First-principles data

orthorhombic SrNiCuAl₅ (space group Imm2) by DFT (r2SCAN) → ε2^inter(0.5 eV) 34, ε2^inter(0.75 eV) 31, ε2^inter(1 eV) 23, ε2^inter(1.25 eV) 21, ε2^inter(1.5 eV) 19, ε2^inter(2 eV) 25
Sr2AgIn6 (space group P-3m1) by DFT (r2SCAN) → ε2^inter(0.5 eV) 101, ε2^inter(0.75 eV) 67, ε2^inter(1 eV) 47, ε2^inter(1.25 eV) 32, ε2^inter(1.5 eV) 23, ε2^inter(2 eV) 13
monoclinic NiCoSe₄ (space group C2/m) by r2SCAN+rVV10 → ε2^inter(0.5 eV) 30, ε2^inter(0.75 eV) 31, ε2^inter(1 eV) 27, ε2^inter(1.25 eV) 28, ε2^inter(1.5 eV) 25, ε2^inter(2 eV) 19
Fe3Ir (space group R-3m) by DFT (r2SCAN) → ε2^inter(3 eV) 17, ε2^inter(5 eV) 7.0